First-principles data

* V2CrNiIr2Al2 (space group P-4m2): r2SCAN meta-GGA DOS(E_F) (with SOC) 0.51 per eV per atom, cohesive energy E_c including the spin-orbit interaction 5.26 eV/atom